Simulation summary

According to optB88-vdW, ZrTiNi4Te6 [Pm] has a density of states within about 0.4 eV of the Fermi level of 0.814 states/eV per atom. According to HSE12s, VTaB4 [Pmma, orthorhombic] has a density of states within about 0.4 eV of the Fermi level of 0.288 states/eV per atom. According to r2SCAN, AgPd2La8 [C2/m, monoclinic] has a density of states within about 0.4 eV of the Fermi level of 1.018 states/eV per atom. At the LDA level, Re2W2S5Te3 [P3m1, trigonal] ((0001) biaxial strain, ε∥ = +2%, ε⊥ = 0) shows a density of states within about 0.4 eV of the Fermi level of 0.411 states/eV per atom. At the rev-vdW-DF2 level, TiSn2Pt2Te10 [P3m1] shows a density of states within about 0.4 eV of the Fermi level of 0.538 states/eV per atom. At the MS-PBEl level, CoAlMoTi3 [Amm2, orthorhombic] shows a density of states within about 0.4 eV of the Fermi level of 0.683 states/eV per atom, a spin polarisation near the Fermi level of 16.64 % and a largest spin moment on one atom of 1.473 μB. At the mTASK level, C2H6Cu [P21/c, monoclinic] shows a density of states within about 0.4 eV of the Fermi level of 0.080 states/eV per atom. At the PBEsol level, Ti8C2N3 [C2/m, monoclinic] ((001) in-plane biaxial strain of +0.75%) shows a density of states within about 0.4 eV of the Fermi level of 0.508 states/eV per atom, an energy relative to the unstrained cell of 1.633 meV/atom and a mean in-plane stress, positive in tension of 2.985 GPa.